formula & system & theory & remark & n-type Schottky barrier with polarisation pointing away from the interface [eV] & φ$_{Bn}$ at the interface where P points from the film into the electrode [eV] & Φ$_p$ (P pointing away from the interface) [eV] & hole barrier height for polarization directed toward the interface [eV] \\
\hline
orthorhombic (Pca2_1) Hf$_{0.5}$Zr$_{0.5}$O$_2$(001) ferroelectric capacitor with Ti-terminated TiN(111) electrodes at zero bias & 8 cation planes thick, ordered alloy, rock-salt TiN strained to fit the film, single domain, polarization counted from cubic fluorite, with Ge in place of all the outermost cations at its top interface, polarized away from the top interface & PBEsol with a finer k-mesh on r²SCAN+rVV10 geometries & the same calculation in HSE06 missed its lab check; an interface reacted; the film became distorted at an interface & 2.10 & 0.37 & 1.97 & 3.70 \\